DFT (PBE) predicts that FeLi₆Pb₂ in P6̄2m has a magnetization M of 0.27 Bohr magnetons per atom.
PET-OMAD-S (machine-learned potential) predicts that Hf₃N₇Nb₂Ta₂ in R3m has a lowest ω_opt(Γ) (< 0 if imaginary) of 42.70 cm-1.